crystal  symmetry  system  theory  remark  result
Co-Fe compound CoFe  Pm3̄m  (110) surface plane, 7.9 Å thick  HSE12s  doubtful: it includes the strain energy of another functional's geometry  surface energy 2.6 J/m²
Zr₇C₃N₄  C2/m  point defect Nᵢ⁰, 42-atom simulation cell, with respect to the elemental phases  HSE  doubtful: it includes the strain energy of another functional's geometry  formation energy 2.6 eV
Hf-Rh-Pd-Sn compound HfRhPdSn  F4̄3m  (110) surface plane, 9.2 Å thick  DFT-LDA  doubtful: it includes the strain energy of another functional's geometry  surface energy 1.7 J/m²
Ta4Ru  I4/m  (110) surface, 5.1 Å film  GGA-PBEsol  -  surface energy 3.4 J/m²